- IrPtRu2Ni4Si4 in I4mm, no. 107: DFT (r2SCAN) (remark: doubtful: the cell and its end members may not have kept one structure) ΔH$_{mix}$ relative to PtRuNi$_2$Si$_2$ (P4mm) and IrRuNi$_2$Si$_2$ (P4mm) -3.536 meV atom⁻¹
- Na2MgSiTe4 in I-4, #82: DFT-PBEsol direction-averaged hole mass m$_h$ (harmonic mean) 0.469 m_0
- BeO2 in Pa-3: DFT (r2SCAN) mean atomic volume 6.5 Å³/atom
- YHBr$_2$ in P6$_3$/mmc, No. 194, -1.2% biaxial strain in the (0001) plane: r2SCAN+D3(BJ) mean atomic volume 21.7 Å³/atom
- BSi$_2$As in I-42d, No. 122: PET-OMAD-S (machine-learned potential) lowest q = 0 optical phonon frequency ν$_{opt}$ (minus sign if imaginary) 143.3 cm⁻¹
- AgBSe$_2$ in Cc, No. 9, at 4 GPa: GW (G₀W₀@r2SCAN) computed lowest direct bandgap 1.774 eV
- Zr$_4$Si$_4$SeS$_3$ in I4mm, No. 107: DFT (r2SCAN) mean atomic volume 17.5 Å³/atom
- HfZrO4 in I41/a: DFT (LDA) enthalpy of formation -3.91 eV per atom